## Pb₄SSe₂Te (space group R3m), (112̄0) face, 10.8 Å thin film
revTPSS results
remark: doubtful: it includes the strain energy of another functional's geometry
surface energy: 0.42 J m⁻²

## CaAg2Al2 (space group P4/nmm)
HISS results
electronic DOS in a window of about ±0.4 eV centered on the Fermi energy: 0.406 states/eV per atom

## Sn8Ge2S9Se (space group P1), neutral Sn-on-Ge antisite (next to 5 S and 1 Se), 40-atom cell, from the pure elements
HSE results
remark: doubtful: it includes the strain energy of another functional's geometry
formation energy E_f: -0.31 eV

## alpha-cristobalite SiO₂ (space group P4₁2₁2), cadmium incorporated on the silicon sublattice, substituted fraction x = 1/8
r²SCAN+rVV10 results
total spin magnetic moment of the cell: 2 Bohr magnetons
largest local magnetic moment (spin contribution): 0.458 Bohr magnetons

## LaIr₂GeP (space group P4/nmm), (100) face, 4.1 Å thin film
MS0 results
remark: doubtful
electronic DOS in a window of about ±0.2 eV centered on the Fermi energy: 0.644 states/eV per atom

## Sr2HfTiO6 (space group I4/m)
r²SCAN results
remark: doubtful
CBM effective mass: 0.80 mₑ

## Ga₂Si₂O₇ (space group P2₁/c), (010) face, 14.1 Å thin film
DFT-LDA results
EA: 5.34 eV

## Sc₄Hf₃TaN₈ (space group R3̄m), molybdenum incorporated on the hafnium sublattice, substituted fraction x = 1/6
HSE results
substitution energy E_sub: 2.86 eV

## Ba₃ScFe₂O₉ (space group P3̄m1)
r²SCAN+rVV10 results
electronic DOS in a window of about ±0.4 eV centered on the Fermi energy: 0.174 states/eV per atom
spin polarisation in the vicinity of the Fermi level: 60.86 %
largest local magnetic moment (spin contribution): 2.967 Bohr magnetons

## Co₂PtNi₄ (space group Imm2), (100) face, 6.3 Å thin film
GGA-PBEsol results
average nearest-neighbor distance ⟨dNN⟩: 2.390 angstrom
film thickness measured between the outermost atomic centers: 5.179 angstrom
shortest nearest-neighbor distance: 2.340 angstrom

## SrCr₄Se₈ (space group R3̄m), vanadium incorporated on the chromium sublattice (site 1 of 2), substituted fraction x = 1/8
PBEsol+DMFT results
largest long-lived d-shell local moment in the paramagnetic state: 2.988 Bohr magnetons
max. d-shell μ_inst: 3.258 Bohr magnetons

## Tl₂Pd₃Se₄ (space group Fmmm)
PET-OMat-S (machine-learned potential) results
mean atomic volume: 26.1 Å³/atom

## CrB-type NbB (space group Cmcm), oxygen incorporated on the boron sublattice, substituted fraction x = 1/14
r²SCAN results
substitution energy E_sub: -0.06 eV

## Mg₃WN₃ (space group Cmcm), (001) face, 11.1 Å thin film
vdW-DF3-opt2 results
remark: doubtful: it includes the strain energy of another functional's geometry
surface energy: 1.20 J m⁻²

## PtS (space group P4₂/m), iridium incorporated on the platinum sublattice (site 1 of 3), substituted fraction x = 1/16
r²SCAN results
total spin magnetic moment of the cell: 1 Bohr magnetons
largest local magnetic moment (spin contribution): 0.635 Bohr magnetons

## Mg₂LaSi₂ (space group P4/mmm)
MS1 results
electronic DOS in a window of about ±0.4 eV centered on the Fermi energy: 0.317 states/eV per atom

## LiNbO3-type ZnPbO₃, neutral zinc vacancy, simulation box of 40 atoms
PBEsol+D3 results
total spin magnetic moment of the cell: 1.997 Bohr magnetons
largest local magnetic moment (spin contribution): 0.200 Bohr magnetons

## ScZr₂Zn₆ (space group P6/mmm)
r²SCAN results
theoretical electronic band gap: 0.00 eV

## beta-Mg₂SiO₄, manganese incorporated on the magnesium sublattice (site 1 of 3), substituted fraction x = 1/8
AK13 results
total spin magnetic moment of the cell: 5.001 Bohr magnetons
largest local magnetic moment (spin contribution): 4.605 Bohr magnetons

## Mg₂CdHgTe₄ (space group P3m1), (112̄0) face, 9.2 Å thin film
HISS results
EA: 3.52 eV

## TiPd₃ (space group I4/mmm), neutral palladium vacancy (site 2 of 2), simulation box of 32 atoms
rev-vdW-DF2 results
electronic DOS in a window of about ±0.4 eV centered on the Fermi energy: 0.657 states/eV per atom

## Y5ScCu4 (space group P4/mmm)
GGA-PBEsol results
C33: 100.1 GPa
C44: 38.51 GPa
Voigt-Reuss-Hill Poisson ratio ν_VRH: 0.275
longitudinal sound velocity vl (polycrystalline): 4.482 km s⁻¹
isotropic aggregate VS: 2.499 km s⁻¹
Debye temperature derived from elastic moduli: 297.6 K

## Sc₃Zn₄Al₂ (space group C2/m), (010) face, 6.5 Å thin film
r²SCAN results
work function Φ: 4.14 eV

## NaCl-type LaAs
r²SCAN results
highest Gamma-point phonon wavenumber of the calculated cell: 147.6 cm-1